At the r2SCAN meta-GGA level, LiSrP (space group P63/mmc) shows a density of 3.13 g/cm3, an E_hull (compound itself excluded from the hull) of -69 meV atom⁻¹ and a cohesive energy of 3.41 eV atom⁻¹. According to band alignment (HSE06, as a correction to r2SCAN+rVV10), the (100) surface of zinc titanium nitride (ZnTiN₂) (space group Pna2₁, No. 33) (against: water) has a band-edge margin for hydrogen production at pH 7 with the HSE06 hybrid functional of 2.32 eV, a VBM offset below the O₂/H₂O redox level at pH 7 (HSE06) of 0.00 eV and a limiting driving force for water splitting at pH 7 (HSE06) of 0.00 eV. According to r2SCAN meta-GGA, the (112̄3) surface of Sc-Zr-Mn-Ni compound ScZrMnNi₃ (space group R3m, No. 160) has a specific surface energy of 1.98 J m-2. According to r2SCAN+rVV10, the (10-1) surface of Pd5Se4 (space group P21/c) has a specific surface energy of 0.97 J m-2. According to r2SCAN+rVV10, Zr6FeAl2 (space group P-62m) has a formation energy from the elements of -0.27 eV atom⁻¹. At the r2SCAN meta-GGA level, tungsten aluminum silicide (W₃Al₂Si₄) (space group C2, No. 5) shows a mean atomic volume of 13.9 Å³/atom. According to r2SCAN meta-GGA, Ni7AsP2 (space group Cc) has a mean atomic volume of 11.4 Å³/atom. According to HSE06 with spin-orbit coupling where it matters, over all directions, zirconium tin oxide (ZrSn₂O₆) (space group P4₂/mnm, No. 136) has an electron effective mass of 0.37 m_0. At the r2SCAN meta-GGA level, the (213̄0) surface of BaGe₃O₄ (space group P6̄2c, No. 190) shows a specific surface energy of 0.37 J m-2. At the r2SCAN meta-GGA level, the Ca-Hg compound CaHg₃ (space group P6₃/mmc, No. 194) shows a net magnetic moment μ of 0.00 μ_B/atom. At the r2SCAN meta-GGA level, the Hf-Cu-Ga compound Hf₂CuGa₃ (space group Cm, No. 8) shows a net magnetic moment μ of 0.00 μ_B/atom. At the r2SCAN+rVV10 level, digallium tritelluride (Ga₂Te₃) (space group Cc, No. 9) (remark: another defect is cheaper) shows a minimum anti-site pair energy of 2.42 eV. At the RPBE level, the (001) surface of Cd2SnAs4 (space group Pnma) (remark: on (001), C nearest to Cd, O to As and Cd) shows a RPBE dissociative adsorption energy of CO₂ (adjacent fragments) of 1.81 eV. At the r2SCAN meta-GGA level, cobalt aluminum boride (Co₁₀AlB₃) (space group Fm3̄m, No. 225) shows a bulk elastic modulus of 223 GPa. According to r2SCAN+rVV10, titanium vanadium oxide (Ti₂V₄O₉) (space group P3̄c1, No. 165) has a net magnetic moment μ of 0.00 μ_B/atom. At the r2SCAN meta-GGA level, the (100) surface of Nd-Au-Al compound NdAu₂Al₂ (space group P4/nmm, No. 129) shows an E_vac − EF of 4.16 eV.